a-InGaZnO4 at a low density of 5.53 g/cm³, O atom (bonded to 2 In and 1 Zn; to 1 In, 1 Ga and 1 Zn without the defect; 1.57 Å from the defect) at an O vacancy (charge +2; the missing O was bonded to 3 In and 1 Ga; nearest metals In at 1.7 Å, Ga at 2.5 Å, In at 2.5 Å, In at 2.6 Å and Zn at 3.0 Å) by r2SCAN (remark: such values missed their lab check; a learned potential made the glass; includes a lasting rearrangement of the glass) -> NQCC C_Q for ¹⁷O 5.08 MHz, asymmetry parameter η of the electric field gradient tensor 0.35